Within PBEsol, Al2GaInN4 [No. 8] (uniaxial strain ε = +2.4% along [010]) is found to have a cell length a of 11.81 Å, a lattice parameter b of 3.303 Å, a c-axis lattice parameter of 5.560 Å, a ρ of 5.099 g/cm3, a mean nearest-neighbour distance of 1.933 Å and a minimum first-shell distance around Ga of 1.926 Å. W3NbS8 [No. 25] (under +2.25% shear between [100] and [001]) was studied in LDA, where its density of states within about 0.4 eV of the Fermi energy equals 0.230 states/eV per atom. K4CuAgP2 [C2/m] (+0.5% biaxial strain in the (100) plane) was studied in PBEsol, where its average volume per atom equals 26.5 Å³/atom. Within GFN1-xTB (tight binding), PtNbS4 [No. 10] is found to have an average volume per atom of 16.3 Å³/atom.